## CdHg3Zn4Se8 (P3m1)
PBEsol results
volume: 25.4 Å3/atom

## NaLiSe (R-3m)
r2SCAN results
harmonic mean of the directional hole effective masses: 0.733 mₑ